| Compound | Space group | Theory | Result |
|---|---|---|---|
| WAl5 | P6322 | HSE | ΔHf -0.18 eV atom⁻¹ |
| LaCoIn2Bi | P4/mmm | MVS | electronic density of states near the Fermi level (within about 0.4 eV) 0.711 states/eV per atom |